Calculated properties

| crystal | symmetry | case | functional | remark | result |
|---|---|---|---|---|---|
| MgZrPdCu | F-43m | (110) surface, 13.6 Å film | HSE06 | - | density of states within about 0.2 eV of the Fermi level 0.616 states/eV per atom |
| Ru2PtAl3 | P4/mmm | - | PET-OMat-S (machine-learned potential) | without LO-TO splitting | highest zone-center phonon frequency 352 cm⁻¹ |
| rhombohedral InFeB2O6 | R-3, #148 | indium-site mercury (HgIn), 1 out of 7 | PBEsol+DMFT | not the ground state | largest lasting moment of a d shell in the paramagnet 4.734 μB; largest instantaneous moment of a d shell 4.758 μB |
| cubic NaCrF6(001) surface | Fm-3m, #225 | 4.1 Å thick film | HSE06 | - | calculated band gap 2.99 eV |
| rhombohedral Al2NP | R3m, #160 | - | r2SCAN+D3(BJ) | - | lattice constant a 3.441 Å; lattice constant c 17.32 Å |
| monoclinic ordered In0.2Ga0.4Al0.4P | Cm, #8 | neutral vacancy on the gallium sublattice (VGa) (site 1 of 2), 30-site supercell | r2SCAN | - | mean outward shift of the defect site's first shell of neighbours -0.065 Å; largest shift of a host atom 0.092 Å |
| Pd3NiS8 | R-3m | - | r2SCAN+rVV10 | - | calculated band gap 0.25 eV |
| Ni9Ge2As | P4/mmm | In substituting for Ge, 1 in 8 | HSE06 | doubtful: the average over energy may be far from the value at the Fermi level itself, and can even change the other way | density of states within about 0.4 eV of the Fermi level 0.323 states/eV per atom |